{"formula": "Zr4Mo", "sg": "C2/m, No. 12", "xc": "r2SCAN meta-GGA", "width of the hyperbolic range of photon energy [eV]": 0.00, "chroma C*": 4, "lightness L*": 80, "redness a*": 2, "yellowness b*": 4, "least plasma energy over polarisations [eV]": 3.41}
{"formula": "Sb5Te4", "sg": "P-3m1, No. 164", "xc": "r2SCAN+D4", "width of the hyperbolic range of photon energy [eV]": 0.00, "chroma C*": 1, "lightness L*": 91, "redness a*": 0.00, "yellowness b*": -1, "least plasma energy over polarisations [eV]": 3.27}
{"formula": "Pd2PtCdIn2", "sg": "Pmc21, No. 26", "xc": "r2SCAN meta-GGA", "width of the hyperbolic range of photon energy [eV]": 0.00, "chroma C*": 17, "lightness L*": 74, "redness a*": 14, "yellowness b*": 9, "least plasma energy over polarisations [eV]": 6.58}
{"formula": "CrB-type NbB", "sg": "Cmcm", "xc": "r2SCAN meta-GGA", "width of the hyperbolic range of photon energy [eV]": 0.00, "chroma C*": 8, "lightness L*": 77, "redness a*": 2, "yellowness b*": 8, "least plasma energy over polarisations [eV]": 4.19}
{"formula": "Zr3C2Br2", "sg": "P-3m1, No. 164", "xc": "r2SCAN meta-GGA", "width of the hyperbolic range of photon energy [eV]": 0.00, "chroma C*": 12, "lightness L*": 52, "redness a*": 9, "yellowness b*": -8, "least plasma energy over polarisations [eV]": 0.08}
{"formula": "YMnC2", "sg": "Cmcm, No. 63", "xc": "r2SCAN meta-GGA", "width of the hyperbolic range of photon energy [eV]": 0.00, "chroma C*": 5, "lightness L*": 74, "redness a*": -3, "yellowness b*": 4, "least plasma energy over polarisations [eV]": 2.19}
{"formula": "CaLu3CO3", "sg": "R3m, No. 160", "xc": "r2SCAN meta-GGA", "width of the hyperbolic range of photon energy [eV]": 0.14, "chroma C*": 8, "lightness L*": 45, "redness a*": 7, "yellowness b*": -4, "least plasma energy over polarisations [eV]": 2.49}
{"formula": "TaW3", "sg": "Fm-3m", "xc": "r2SCAN meta-GGA", "width of the hyperbolic range of photon energy [eV]": 0.00, "chroma C*": 4, "lightness L*": 78, "redness a*": 3, "yellowness b*": 1, "least plasma energy over polarisations [eV]": 7.05}